{"formula": "MgAs2O6", "sg": "P-31m", "xc": "SCAN+rVV10", "remark": "doubtful", "direction-averaged hole mass mh (harmonic mean) [m₀]": 3.179}
{"formula": "CdK2Cs2AsP", "sg": "R3m", "xc": "WC", "direction-averaged hole mass mh (harmonic mean) [m₀]": 1.224, "E_mix (ref. Cs2K2CdP2 and Cs2K2CdAs2, both R-3m) [meV atom⁻¹]": 0.645}
{"formula": "SrPtPoO6", "sg": "P312", "xc": "rMS-RPBEl", "remark": "doubtful", "direction-averaged hole mass mh (harmonic mean) [m₀]": 1.946}
{"formula": "NiLaO6I", "sg": "P312", "xc": "HSE06", "remark": "doubtful", "direction-averaged hole mass mh (harmonic mean) [m₀]": 4.327}
{"formula": "Bi2Sb2STe5", "sg": "P2/m", "case": "sheet, 1 layer", "xc": "r2SCAN+D3(BJ)", "remark": "doubtful", "direction-averaged hole mass mh (harmonic mean) [m₀]": 0.545}
{"formula": "PdTeO3", "sg": "P2_1/m", "case": "ultrathin sheet, number of layers: 1", "xc": "r2SCAN", "direction-averaged hole mass mh (harmonic mean) [m₀]": 1.701}
{"formula": "Ga2Sc4Ge3O15", "sg": "Cc", "xc": "r2SCAN", "remark": "doubtful", "direction-averaged hole mass mh (harmonic mean) [m₀]": 3.508}
{"formula": "Cd2Si2SbAs3", "sg": "C2", "xc": "r2SCAN", "direction-averaged hole mass mh (harmonic mean) [m₀]": 0.129, "G_VRH [GPa]": 31.80, "VRH Young's modulus [GPa]": 81.72, "E_mix (ref. CdSiAs2 and CdSiSb2, both I-42d) [meV atom⁻¹]": 16.22, "Poisson's ratio (Voigt–Reuss–Hill average)": 0.285, "longitudinal wave velocity of the polycrystalline aggregate [km s⁻¹]": 4.548}
{"formula": "ScSbSe3", "sg": "R3m", "xc": "r2SCAN+rVV10", "direction-averaged hole mass mh (harmonic mean) [m₀]": 0.679}
{"formula": "SnZrTe4", "sg": "Cmc2_1", "case": "ultrathin sheet, 2-layer stack", "xc": "rev-vdW-DF2", "direction-averaged hole mass mh (harmonic mean) [m₀]": 0.412}
{"formula": "InAlY3N5", "sg": "Imm2", "xc": "r2SCAN", "direction-averaged hole mass mh (harmonic mean) [m₀]": 0.524, "highest Γ-point phonon frequency of the simulation cell [cm^-1]": 650.8}
{"formula": "Tl3Na2Br5", "sg": "C2/m", "xc": "r2SCAN", "direction-averaged hole mass mh (harmonic mean) [m₀]": 1.039}